Relaxed structures from a DFT study of interstitial H near the interface of HfO2 on Ge(001)

They can include metastable forms and reference structures, such as a clean host or a free molecule. Learned potentials proposed many of the starting structures, and made any amorphous part.

A periodic cell (Ge88H5Hf37O86, charge -1), relaxed in r2SCAN:
216
Lattice="11.3521 0 0 0 11.3521 0 -0.0988 -0.4446 27.7928" pbc="T T T"
Ge 11.07 8.752 0.444
Ge 0.33 2.43 0.47
Ge 8.128 5.497 0.539
Ge 5.842 7.935 0.512
Ge 2.643 0.042 0.613
Ge 5.092 3.205 0.648
Ge 3.276 4.969 0.648
Ge 8.763 11.279 0.684
Ge 9.801 7 1.675
Ge 7.061 9.769 1.715
Ge 4.185 1.358 1.942
Ge 1.437 4.063 1.944
Ge 4.174 6.867 1.935
Ge 6.906 4.063 2.041
Ge 1.285 9.871 1.961
Ge 10.068 1.379 2.068
Ge 11.264 5.577 3.155
Ge 8.461 8.39 3.242
Ge 5.642 11.198 3.2
Ge 2.749 8.381 3.264
Ge 8.468 2.718 3.359
Ge 2.752 2.649 3.45
Ge 5.608 5.571 3.457
Ge 11.333 11.227 3.503
Ge 7.046 1.229 4.698
Ge 9.887 4.201 4.709
Ge 1.329 6.942 4.663
Ge 4.208 9.813 4.675
Ge 4.181 4.109 4.802
Ge 7.06 7.026 4.757
Ge 9.838 9.769 4.764
Ge 1.384 1.282 4.894
Ge 5.641 2.671 6.137
Ge 2.742 5.552 6.134
Ge 11.29 8.344 6.129
Ge 5.617 8.425 6.146
Ge 11.28 2.755 6.177
Ge 8.477 5.603 6.156
Ge 2.829 11.196 6.2
Ge 8.431 11.204 6.16
Ge 7.052 4.135 7.528
Ge 4.171 6.984 7.528
Ge 1.359 9.763 7.549
Ge 4.236 1.289 7.601
Ge 9.852 1.297 7.554
Ge 1.365 4.154 7.596
Ge 9.894 6.975 7.616
Ge 7.025 9.822 7.605
Ge 5.596 5.551 8.921
Ge 11.285 11.2 8.939
Ge 5.611 -0.129 9.031
Ge 2.802 2.729 8.995
Ge 8.473 2.751 8.964
Ge 11.305 5.538 9.025
Ge 2.761 8.365 8.981
Ge 8.486 8.435 9.011
Ge 1.353 1.265 10.333
Ge 7.025 6.972 10.315
Ge 7.054 1.339 10.359
Ge 9.927 4.09 10.439
Ge 4.201 4.188 10.428
Ge 1.344 6.981 10.437
Ge 4.152 9.785 10.403
Ge 9.908 9.845 10.478
Ge 8.485 5.608 11.713
Ge 2.68 -0.163 11.79
Ge 8.514 0.04 11.815
Ge 5.652 2.744 11.786
Ge 5.593 8.348 11.751
Ge -0.023 2.583 11.851
Ge 2.726 5.563 11.875
Ge -0.004 8.4 11.922
Ge 7.039 9.879 13.012
Ge 4.129 1.32 13.075
Ge 7.224 4.082 13.132
Ge 1.307 4.097 13.259
Ge 9.859 6.949 13.275
Ge 4.167 6.99 13.265
Ge 1.266 9.923 13.432
Ge 9.977 1.204 13.47
Ge 5.95 5.736 14.31
Ge 5.52 -0.161 14.358
Ge 10.788 5.053 14.479
Ge 8.393 8.532 14.5
Ge 2.834 2.706 14.597
Ge 9.089 3.241 14.552
Ge 3.119 8.796 14.599
O 6.873 7.288 14.679
Ge 10.476 10.424 14.845
O 4.365 10.056 15.188
H 1.51 0.81 15.336
H 6.301 0.544 15.484
O 4.053 3.356 15.601
O 1.851 1.614 15.753
H 11.232 5.328 15.904
O 5.951 5.314 16.044
O 3.077 5.756 16.24
O 2.671 8.495 16.247
O 8.07 8.868 16.246
O 8.686 3.072 16.271
O 10.712 10.746 16.581
O 8.552 6.001 16.682
Hf 6.711 7.217 16.811
O 0.104 7.907 16.978
O 5.031 8.072 17.215
Hf 4.16 4.509 17.33
O 4.361 0.675 17.377
Hf 1.922 6.905 17.398
O 2.141 10.662 17.445
O 5.864 3.071 17.491
Hf 7.558 4.245 17.476
Hf 4.149 9.844 17.459
O 8.211 0.582 17.56
Hf 2.473 1.236 17.944
O 2.456 3.289 17.872
O 0.359 5.648 17.912
O 6.19 10.372 17.899
Hf 6.274 1.157 17.986
Hf 9.922 6.78 18.144
Hf 0.382 9.675 18.054
Hf 8.282 9.921 18.122
O 5.921 5.65 18.376
O 7.682 7.795 18.531
Hf 9.766 1.616 18.629
O 0.518 1.315 18.68
O 9.936 8.745 18.731
O 2.935 5.625 18.791
O 10.539 3.582 18.916
O 1.928 8.288 18.899
O 8.084 2.786 19.006
O 8.41 5.31 18.969
Hf 1.094 4.182 19.121
O 9.824 -0.305 19.279
O 4.024 9.897 19.513
O 5.773 0.948 19.884
O 2.912 1.104 19.93
Hf 6.86 6.515 19.909
O 0.911 10.331 19.938
O 4.312 3.724 19.972
O 10.28 6.337 20.107
O 7.608 10.165 20.066
Hf 9.199 4.122 20.456
O 5.96 8.195 20.541
Hf 5.675 10.271 20.649
Hf 2.456 9.134 20.712
Hf 0.896 0.884 20.793
O 10.092 1.812 20.756
O 1.281 2.91 20.78
Hf 3.46 5.435 20.784
O 1.352 5.409 20.851
Hf 4.476 2.082 20.989
Hf 9.287 10.323 21.14
O 7.933 5.538 21.327
O 3.376 7.362 21.306
O 5.423 5.8 21.466
Hf 10.939 6.688 21.935
O 9.412 8.496 21.934
O 8.127 3.138 22.046
O 10.533 4.434 21.951
O 0.854 8.345 22.021
O 4.151 9.585 22.047
O 1.975 10.892 22.089
O 10.848 -0.197 22.216
O 5.393 0.353 22.308
O 8.268 0.219 22.407
Hf 5.14 7.76 22.392
O 3.21 1.799 22.545
Hf 1.066 3.978 22.526
O 5.382 3.168 22.636
O 3.099 4.465 22.551
Hf 6.809 4.574 22.712
Hf 9.563 1.865 22.768
O 6.739 9.264 22.763
O 0.3 2.08 23.222
Hf 3.592 -0.087 23.364
O 6.741 6.746 23.394
Hf 0.612 9.838 23.378
O 0.833 5.858 23.462
O 9.56 6.452 23.467
Hf 8.341 8.161 23.725
Hf 6.722 -0.229 23.859
Hf 3.821 3.268 24.017
O 4.562 7.496 24.328
O 2.433 9.768 24.276
O 9.487 3.37 24.438
O 10.343 9.032 24.409
O 9.423 0.916 24.643
O 1.775 3.69 24.598
O 7.292 4.635 24.675
O 4.965 10.463 24.692
O 2.994 1.396 24.948
O 6.847 1.562 24.877
O 7.998 9.885 24.936
O 4.739 4.756 24.989
O 0.342 -0.176 25.054
Hf 1.017 1.747 25.128
Hf 9.276 5.36 25.111
Hf 6.014 6.294 25.309
Hf 1.43 5.716 25.414
O 8.087 7.012 25.532
Hf 3.624 8.828 25.601
Hf 9.792 10.557 25.604
Hf 8.41 2.294 25.767
O 2.18 7.484 25.83
O 10.974 5.679 26.106
O 11.037 2.35 26.622
O 5.216 7.819 26.669
O 2.469 4.803 26.902
H 0.289 7.947 26.923
O 8.566 0.512 27.02
H 5.474 2.357 27.036
O 8.574 4.088 26.951
O 3.335 9.956 27.241
O 1.478 0.832 27.599
O 6.646 6.021 27.622
O 9.878 9.702 27.598

A periodic cell (Ge88H5Hf37O86, charge -1), relaxed in r2SCAN:
216
Lattice="11.3521 0 0 0 11.3521 0 -0.0988 -0.4446 27.7928" pbc="T T T"
Ge 11.049 8.731 0.438
Ge 0.286 2.418 0.471
Ge 8.105 5.49 0.539
Ge 5.821 7.926 0.52
Ge 2.613 0.044 0.603
Ge 5.064 3.189 0.638
Ge 3.257 4.954 0.655
Ge 8.746 11.254 0.673
Ge 9.777 6.988 1.674
Ge 7.037 9.758 1.713
Ge 4.157 1.349 1.937
Ge 1.406 4.051 1.936
Ge 4.151 6.849 1.937
Ge 1.26 9.857 1.948
Ge 6.876 4.046 2.03
Ge 10.033 1.354 2.068
Ge 11.234 5.562 3.151
Ge 8.432 8.375 3.238
Ge 5.61 11.183 3.192
Ge 2.718 8.365 3.257
Ge 2.719 2.634 3.442
Ge 8.433 2.7 3.352
Ge 5.576 5.545 3.457
Ge 11.303 11.201 3.497
Ge 7.009 1.213 4.694
Ge 9.855 4.181 4.697
Ge 1.296 6.925 4.66
Ge 7.03 7.004 4.744
Ge 4.178 9.795 4.663
Ge 4.141 4.088 4.807
Ge 9.806 9.749 4.764
Ge 1.352 1.263 4.877
Ge 5.6 2.647 6.142
Ge 2.697 5.529 6.141
Ge 8.444 5.583 6.143
Ge 11.253 8.319 6.13
Ge 5.581 8.397 6.128
Ge 11.251 2.735 6.159
Ge 2.792 11.177 6.182
Ge 8.392 11.186 6.157
Ge 9.825 1.284 7.535
Ge 7.016 4.123 7.515
Ge 4.134 6.965 7.518
Ge 1.327 9.748 7.533
Ge 4.186 1.258 7.6
Ge 1.31 4.129 7.604
Ge 9.857 6.943 7.616
Ge 6.984 9.789 7.588
Ge 8.449 2.742 8.939
Ge 5.559 5.535 8.912
Ge 11.247 11.179 8.919
Ge 2.758 2.708 8.993
Ge 11.246 5.507 9.049
Ge 2.716 8.342 8.966
Ge 8.45 8.412 8.998
Ge 5.557 11.168 9.015
Ge 1.302 1.24 10.322
Ge 7.027 1.297 10.273
Ge 6.986 6.959 10.31
Ge 4.163 4.171 10.413
Ge 1.301 6.97 10.424
Ge 4.11 9.726 10.419
Ge 9.842 4.077 10.485
Ge 9.882 9.815 10.462
Ge 5.668 2.703 11.689
Ge 8.479 0.024 11.75
Ge 8.384 5.612 11.774
Ge 5.57 8.296 11.788
Ge 2.625 11.147 11.771
Ge 11.274 2.547 11.851
Ge 2.716 5.601 11.856
Ge -0.037 8.391 11.928
Ge 4.138 1.286 12.95
Ge 7.008 9.907 12.973
Ge 1.255 4.126 13.19
Ge 7.087 4.074 13.156
Ge 9.82 6.959 13.289
Ge 9.881 1.169 13.436
Ge 4.196 6.933 13.353
Ge 1.222 9.925 13.44
Ge 5.488 -0.148 14.328
Ge 2.971 2.84 14.374
Ge 8.152 8.383 14.439
Ge 8.992 3.223 14.491
Ge 10.726 5.023 14.467
Ge 5.361 5.098 14.506
Ge 3.104 8.791 14.593
O 6.734 7.327 14.676
O 4.335 3.692 15.12
Ge 0.021 0.082 15.179
O 4.365 10.053 15.179
H 6.251 0.606 15.432
H 1.574 1.33 15.469
O 2.357 1.879 15.783
H 11.198 5.259 15.893
O 8.628 3.076 16.226
O 5.987 5.288 16.162
O 8.162 8.863 16.179
O 2.707 8.466 16.255
O 3.19 5.682 16.367
O 10.63 10.597 16.586
O 8.565 5.993 16.67
Hf 6.735 7.218 16.732
O 0.164 7.856 17
O 5.067 8.052 17.276
O 4.422 0.67 17.422
Hf 1.986 6.886 17.428
Hf 4.215 9.835 17.446
O 2.16 10.697 17.403
O 5.829 3.052 17.492
Hf 7.572 4.25 17.468
O 8.291 0.607 17.566
Hf 4.258 4.551 17.603
O 6.271 10.393 17.74
O 0.428 5.621 17.932
Hf 6.341 1.147 18
Hf 2.558 1.245 17.964
O 2.579 3.314 17.966
Hf 0.439 9.635 18.036
Hf 8.374 9.926 18.015
Hf 9.96 6.778 18.131
O 5.921 5.628 18.485
O 7.734 7.802 18.478
O 0.568 1.384 18.655
Hf 9.801 1.629 18.661
O 9.988 8.747 18.726
O 10.559 3.601 18.933
O 2.991 5.68 18.885
O 1.996 8.296 18.898
O 8.09 2.793 18.992
O 8.442 5.319 18.955
Hf 1.125 4.16 19.155
O 9.898 -0.286 19.311
O 4.105 9.919 19.511
O 5.816 0.948 19.895
Hf 6.923 6.574 19.901
O 0.999 10.356 19.894
O 2.963 1.124 19.95
O 4.359 3.759 19.987
O 7.63 10.186 19.973
O 10.309 6.344 20.101
Hf 9.214 4.144 20.457
O 5.992 8.217 20.548
Hf 2.514 9.166 20.704
Hf 5.738 10.293 20.694
Hf 0.899 0.873 20.777
O 10.106 1.846 20.764
O 1.303 2.895 20.819
O 1.367 5.398 20.876
Hf 3.487 5.458 20.864
Hf 4.52 2.094 21.008
Hf 9.263 10.324 21.122
O 7.962 5.575 21.326
O 3.394 7.387 21.341
O 5.447 5.832 21.504
Hf 10.965 6.696 21.933
O 9.415 8.494 21.916
O 8.13 3.16 22.034
O 10.543 4.441 21.961
O 0.872 8.363 21.998
O 4.175 9.614 22.053
O 1.992 10.919 22.087
O 10.859 -0.202 22.173
O 5.416 0.387 22.327
O 8.266 0.242 22.381
Hf 5.17 7.791 22.402
O 3.252 1.818 22.563
Hf 1.068 3.973 22.551
O 3.104 4.473 22.596
O 5.398 3.201 22.653
Hf 6.827 4.607 22.706
O 6.766 9.317 22.721
Hf 9.562 1.884 22.768
O 0.293 2.082 23.253
Hf 3.609 -0.07 23.375
O 6.767 6.794 23.403
Hf 0.624 9.85 23.355
O 0.846 5.864 23.469
O 9.583 6.465 23.472
Hf 8.365 8.171 23.716
Hf 6.745 -0.198 23.878
Hf 3.84 3.275 24.048
O 4.575 7.509 24.329
O 2.444 9.775 24.265
O 9.476 3.373 24.437
O 10.356 9.04 24.389
O 9.409 0.899 24.622
O 1.779 3.686 24.619
O 7.294 4.675 24.663
O 4.988 10.477 24.691
O 6.856 1.586 24.901
O 8.005 9.882 24.928
O 0.346 -0.174 25.044
O 3.001 1.396 24.962
O 4.745 4.773 25.019
Hf 9.278 5.372 25.114
Hf 1.023 1.744 25.151
Hf 6.025 6.312 25.318
Hf 1.435 5.719 25.422
O 8.108 7.026 25.542
Hf 3.62 8.832 25.602
Hf 9.803 10.553 25.598
Hf 8.442 2.287 25.786
O 2.185 7.488 25.834
O 10.977 5.669 26.11
O 10.981 2.323 26.618
O 5.209 7.83 26.675
O 8.562 4.088 26.947
O 2.46 4.801 26.908
H 0.264 7.925 26.916
O 8.567 0.492 27.011
H 5.435 2.342 27.024
O 3.314 9.973 27.224
O 1.45 0.841 27.583
O 6.633 6.022 27.613
O 9.866 9.684 27.587

A periodic cell (Ge88H5Hf37O86, charge +1), relaxed in r2SCAN:
216
Lattice="11.3521 0 0 0 11.3521 0 -0.0988 -0.4446 27.7928" pbc="T T T"
Ge 0.325 2.448 0.463
Ge 8.153 5.513 0.528
Ge 5.865 7.943 0.51
Ge 11.091 8.765 0.454
Ge 2.645 0.077 0.596
Ge 3.297 4.983 0.643
Ge 5.115 3.227 0.652
Ge 8.779 11.282 0.695
Ge 9.817 7.019 1.678
Ge 7.074 9.782 1.72
Ge 4.196 1.38 1.932
Ge 1.445 4.087 1.93
Ge 4.189 6.888 1.929
Ge 6.929 4.09 2.038
Ge 1.3 9.91 1.959
Ge 10.084 1.394 2.071
Ge 11.284 5.604 3.152
Ge 8.479 8.411 3.245
Ge 5.656 11.223 3.193
Ge 2.773 8.42 3.251
Ge 2.765 2.675 3.438
Ge 8.491 2.748 3.354
Ge 5.629 5.598 3.452
Ge 0.008 11.259 3.512
Ge 1.353 6.981 4.647
Ge 7.066 1.26 4.686
Ge 9.909 4.23 4.708
Ge 4.232 9.841 4.675
Ge 4.198 4.136 4.788
Ge 7.077 7.05 4.762
Ge 9.86 9.8 4.755
Ge 1.41 1.319 4.905
Ge 5.665 2.706 6.123
Ge 2.769 5.593 6.114
Ge 11.317 8.383 6.116
Ge 5.641 8.457 6.15
Ge 8.461 11.244 6.146
Ge 11.304 2.799 6.183
Ge 8.499 5.63 6.16
Ge 2.865 11.229 6.205
Ge 7.069 4.161 7.529
Ge 4.191 7.011 7.526
Ge 1.384 9.798 7.542
Ge 4.285 1.324 7.603
Ge 9.87 1.339 7.553
Ge 1.393 4.216 7.586
Ge 9.924 7.018 7.602
Ge 7.068 9.861 7.588
Ge 11.314 -0.105 8.925
Ge 5.621 5.586 8.922
Ge 5.692 -0.085 9.03
Ge 2.84 2.784 8.96
Ge 8.488 2.784 8.976
Ge -0.017 5.607 9.021
Ge 2.78 8.395 8.976
Ge 8.524 8.479 8.998
Ge 1.38 1.339 10.286
Ge 7.06 7.02 10.297
Ge 4.21 9.821 10.348
Ge 7.117 1.365 10.421
Ge 4.229 4.212 10.421
Ge 9.938 4.164 10.412
Ge 1.358 7.044 10.467
Ge 9.948 9.891 10.473
Ge 2.787 -0.06 11.676
Ge 8.511 5.679 11.717
Ge 5.635 8.393 11.727
Ge 0.013 2.679 11.789
Ge 5.668 2.767 11.803
Ge 8.594 0.036 11.887
Ge 2.723 5.567 11.854
Ge 0.001 8.488 11.963
Ge 4.134 1.357 13.107
Ge 7.265 4.104 13.104
Ge 7.049 9.924 13.056
Ge 4.219 6.953 13.187
Ge 1.307 4.13 13.268
Ge 9.887 7.011 13.312
Ge 1.478 10.011 13.301
Ge 10.067 1.359 13.446
Ge 5.904 5.648 14.307
Ge 5.513 -0.13 14.404
Ge 3.263 8.806 14.444
Ge 10.808 5.107 14.492
Ge 8.195 8.374 14.515
Ge 2.668 2.586 14.621
Ge 9.101 3.319 14.565
O 6.766 7.24 14.706
Ge 0.337 0.166 14.992
O 4.391 10.032 15.23
H 6.281 0.578 15.531
O 1.596 1.402 15.612
O 3.844 3.196 15.713
H 11.26 5.377 15.912
O 5.876 5.248 16.039
O 2.448 8.458 16.007
O 8.038 8.828 16.231
O 8.654 3.072 16.258
O 3.066 5.762 16.276
H 2.13 9.354 16.363
O 10.97 10.838 16.441
O 8.471 5.988 16.673
Hf 6.594 7.163 16.859
O 0.093 7.902 17.03
O 4.891 8.061 17.149
O 4.346 0.691 17.438
Hf 4.07 4.432 17.356
Hf 1.865 6.866 17.438
O 2.179 10.521 17.37
O 5.819 3.054 17.492
Hf 7.509 4.217 17.464
O 8.217 0.55 17.575
Hf 4.26 9.884 17.585
O 6.205 10.386 17.826
Hf 2.409 1.185 17.885
O 2.349 3.224 17.889
O 0.316 5.607 17.909
Hf 6.296 1.18 18.047
Hf 9.884 6.71 18.129
Hf 0.26 9.697 18.113
Hf 8.229 9.866 18.116
O 5.855 5.659 18.367
O 7.553 7.788 18.531
Hf 9.752 1.563 18.65
O 0.49 1.227 18.662
O 9.857 8.657 18.675
O 2.847 5.555 18.809
O 10.484 3.525 18.935
O 1.95 8.291 18.875
O 8.017 2.733 18.985
O 8.35 5.282 18.964
O 9.885 10.913 19.146
Hf 1.032 4.146 19.156
O 4.096 9.884 19.595
O 5.762 0.898 19.927
O 2.869 1.063 19.871
O 4.263 3.681 19.937
Hf 6.806 6.483 19.937
O 0.921 10.301 19.944
O 7.61 10.188 20.047
O 10.233 6.286 20.102
Hf 9.127 4.091 20.464
O 5.969 8.168 20.594
O 10.029 1.634 20.734
Hf 2.47 9.105 20.728
Hf 0.93 0.842 20.827
O 1.237 2.869 20.779
Hf 3.423 5.387 20.795
Hf 5.734 10.249 20.817
O 1.298 5.386 20.878
Hf 4.429 2.042 20.975
Hf 9.304 10.369 21.128
O 7.885 5.495 21.336
O 3.358 7.322 21.286
O 5.38 5.753 21.468
O 10.493 4.325 21.93
Hf 10.961 6.645 21.915
O 9.388 8.549 21.907
O 8.088 3.096 22.042
O 0.851 8.302 22.015
O 4.126 9.533 22.106
O 1.984 10.836 22.088
O 10.871 -0.244 22.236
O 8.25 0.198 22.419
O 5.366 0.346 22.367
Hf 5.098 7.716 22.418
O 3.151 1.758 22.516
O 3.061 4.415 22.537
O 5.344 3.119 22.604
Hf 1.032 3.923 22.552
Hf 6.765 4.531 22.733
O 6.697 9.292 22.742
Hf 9.549 1.853 22.792
O 0.289 2.032 23.233
Hf 3.572 -0.114 23.403
O 9.556 6.452 23.415
O 6.731 6.745 23.378
Hf 0.602 9.787 23.398
O 0.79 5.794 23.468
Hf 8.333 8.161 23.688
Hf 6.712 -0.22 23.922
Hf 3.807 3.232 24.01
O 4.548 7.465 24.348
O 2.419 9.744 24.3
O 9.489 3.354 24.426
O 10.327 9.003 24.409
O 9.408 0.894 24.638
O 1.766 3.648 24.605
O 7.31 4.632 24.667
O 4.959 10.447 24.726
O 3.001 1.368 24.942
O 6.851 1.576 24.907
O 4.775 4.733 24.895
O 7.983 9.859 24.932
O 0.329 -0.207 25.061
Hf 9.288 5.36 25.079
Hf 1.014 1.707 25.159
Hf 6.032 6.287 25.309
Hf 1.425 5.689 25.426
O 8.096 7.005 25.495
Hf 3.615 8.805 25.628
Hf 9.778 10.532 25.608
Hf 8.435 2.292 25.792
O 2.165 7.46 25.826
O 10.969 5.664 26.11
O 11.001 2.335 26.613
O 5.226 7.816 26.666
O 8.588 4.1 26.936
O 2.52 4.786 26.874
H 0.314 7.955 26.935
O 8.571 0.499 27.019
H 5.488 2.384 27.036
O 3.317 9.956 27.24
O 1.491 0.876 27.558
O 6.67 6.034 27.605
O 9.886 9.701 27.601

A periodic cell (Ge88H5Hf37O86, net moment 1 μB), relaxed in r2SCAN:
216
Lattice="11.3521 0 0 0 11.3521 0 -0.0988 -0.4446 27.7928" pbc="T T T"
Ge 11.068 8.85 0.4
Ge 0.412 2.493 0.479
Ge 8.19 5.543 0.52
Ge 5.885 7.976 0.491
Ge 2.71 0.071 0.593
Ge 8.741 0.041 0.651
Ge 5.15 3.257 0.666
Ge 3.344 5.034 0.669
Ge 9.846 7.065 1.653
Ge 7.093 9.827 1.705
Ge 4.232 1.399 1.94
Ge 1.314 9.928 1.932
Ge 10.108 1.44 2.037
Ge 1.499 4.121 1.957
Ge 6.968 4.128 2.043
Ge 4.237 6.924 1.953
Ge 11.309 5.639 3.146
Ge 2.783 8.44 3.247
Ge 8.501 8.444 3.229
Ge 5.683 11.241 3.205
Ge 8.524 2.775 3.353
Ge 2.806 2.697 3.454
Ge 5.667 5.623 3.466
Ge 0.02 11.287 3.479
Ge 7.098 1.28 4.689
Ge 9.933 4.258 4.709
Ge 1.375 6.999 4.656
Ge 9.888 9.825 4.744
Ge 4.242 9.859 4.675
Ge 4.237 4.155 4.803
Ge 7.108 7.08 4.766
Ge 1.421 1.334 4.894
Ge 8.486 -0.097 6.148
Ge 5.694 2.717 6.137
Ge 2.79 5.601 6.124
Ge -0.021 8.4 6.118
Ge 11.319 2.811 6.185
Ge 8.518 5.648 6.166
Ge 5.65 8.468 6.153
Ge 2.868 11.241 6.202
Ge 7.092 4.173 7.545
Ge 4.207 7.016 7.543
Ge 4.292 1.33 7.598
Ge 9.884 1.351 7.566
Ge 1.413 4.218 7.593
Ge 9.939 7.031 7.609
Ge 1.398 9.807 7.553
Ge 7.085 9.868 7.586
Ge -0.032 -0.104 8.939
Ge 5.632 5.58 8.945
Ge 5.696 -0.084 9.019
Ge 2.853 2.778 8.973
Ge 8.499 2.789 9.001
Ge -0.003 5.612 9.022
Ge 2.784 8.393 8.992
Ge 8.526 8.475 9.009
Ge 1.395 1.328 10.305
Ge 7.068 7.014 10.326
Ge 4.23 9.819 10.348
Ge 7.093 1.367 10.427
Ge 4.239 4.194 10.448
Ge 9.961 4.173 10.43
Ge 1.353 7.044 10.488
Ge 9.957 9.88 10.482
Ge 2.818 -0.069 11.685
Ge 8.53 5.673 11.746
Ge 5.626 8.38 11.749
Ge 0.035 2.681 11.812
Ge 8.566 0.019 11.858
Ge 5.662 2.746 11.861
Ge 2.73 5.562 11.858
Ge 0.004 8.489 12.003
Ge 7.282 4.093 13.131
Ge 7.05 9.911 13.058
Ge 4.112 1.334 13.196
Ge 4.204 6.939 13.207
Ge 1.312 4.154 13.302
Ge 10.001 1.366 13.39
Ge 9.884 7.009 13.364
Ge 1.629 10.076 13.466
Ge 5.892 5.622 14.305
Ge 5.512 -0.2 14.447
H 2.495 11.086 14.448
Ge 10.803 5.101 14.546
Ge 8.16 8.355 14.546
Ge 9.103 3.304 14.61
Ge 3.263 8.688 14.633
Ge 2.56 2.55 14.708
O 6.73 7.219 14.711
Ge 0.168 0.157 14.967
O 4.538 9.871 15.274
H 6.333 0.496 15.551
O 1.319 1.477 15.597
O 5.819 5.186 16.021
H 11.259 5.343 15.973
O 3.523 2.823 16.122
O 2.608 8.444 16.216
O 8.682 3 16.306
O 2.978 5.611 16.349
O 7.955 8.806 16.254
O 10.81 10.833 16.392
O 8.435 5.92 16.671
Hf 6.543 7.103 16.867
O 0.022 7.92 17.011
O 4.289 0.508 17.318
O 4.902 7.991 17.294
Hf 1.828 6.902 17.423
O 8.059 0.485 17.501
O 5.757 2.999 17.501
Hf 7.467 4.162 17.482
Hf 3.964 4.388 17.544
O 2.044 10.642 17.492
Hf 3.983 9.768 17.57
Hf 2.396 1.301 17.725
Hf 6.167 1.068 17.942
O 0.245 5.646 17.914
O 2.18 3.325 18.11
Hf 0.229 9.711 18.055
Hf 9.808 6.703 18.181
Hf 8.148 9.809 18.16
O 6.077 10.25 18.181
O 5.831 5.58 18.371
Hf 9.711 1.539 18.518
O 7.577 7.695 18.527
O 0.474 1.187 18.593
O 9.833 8.609 18.797
O 2.791 5.67 18.889
O 1.885 8.339 18.88
O 9.825 10.892 18.895
O 8.023 2.708 18.984
O 10.445 3.469 18.964
O 8.312 5.246 18.97
Hf 0.886 4.272 19.288
O 3.927 9.902 19.584
O 5.73 0.955 19.847
O 2.862 1.12 19.752
O 4.232 3.751 19.863
Hf 6.763 6.428 19.935
O 0.597 10.207 20.059
O 7.715 10.164 20.135
O 10.224 6.144 20.168
Hf 9.053 4.019 20.466
O 5.939 8.152 20.515
O 10.059 1.395 20.622
Hf 5.718 10.232 20.581
Hf 0.974 0.858 20.671
O 1.24 2.879 20.824
Hf 3.393 5.429 20.846
Hf 2.406 9.099 20.757
Hf 4.417 2.079 20.889
O 1.238 5.449 21.01
Hf 9.532 10.41 20.988
O 7.838 5.434 21.338
O 3.334 7.353 21.333
O 5.355 5.773 21.478
O 10.448 3.947 21.918
Hf 10.972 6.743 21.933
O 9.523 8.581 21.905
O 4.163 9.545 22.047
O 2.008 10.843 21.997
O 8.054 3.017 22.059
O 0.886 8.321 22.136
O 5.421 0.321 22.22
O 10.896 -0.132 22.366
O 8.351 0.152 22.359
Hf 5.153 7.755 22.406
O 3.206 1.751 22.473
O 5.338 3.14 22.492
O 3.039 4.397 22.536
Hf 1.013 3.898 22.624
Hf 9.664 1.853 22.744
O 6.74 9.217 22.727
Hf 6.764 4.495 22.769
Hf 3.64 -0.119 23.297
O 0.351 2.056 23.384
O 9.535 6.444 23.359
O 6.764 6.697 23.38
O 0.645 5.732 23.524
Hf 0.596 9.878 23.453
Hf 8.375 8.205 23.647
Hf 6.794 -0.185 23.742
Hf 3.859 3.204 23.971
O 4.592 7.485 24.333
O 2.431 9.874 24.309
O 9.555 3.408 24.425
O 10.324 9.064 24.439
O 9.273 0.984 24.611
O 5 10.431 24.622
O 6.704 1.632 24.741
O 1.87 3.695 24.665
O 7.387 4.537 24.731
O 4.89 4.726 24.776
O 3.109 1.397 24.917
O 7.966 9.889 24.893
O 0.285 -0.134 25.133
Hf 9.377 5.386 25.065
Hf 1.134 1.727 25.232
Hf 6.08 6.306 25.294
Hf 1.453 5.735 25.441
O 8.127 7 25.47
Hf 8.243 2.455 25.625
Hf 3.678 8.878 25.559
Hf 9.71 10.64 25.586
O 2.18 7.533 25.697
O 11.006 5.741 26.165
O 11.19 2.481 26.646
O 5.24 7.821 26.648
O 2.609 4.954 26.908
H 0.279 8.059 26.869
O 8.495 0.606 26.983
H 5.525 2.421 27.045
O 8.634 4.123 26.952
O 3.395 9.957 27.239
O 1.574 0.894 27.58
O 6.697 6.062 27.61
O 9.849 9.791 27.58
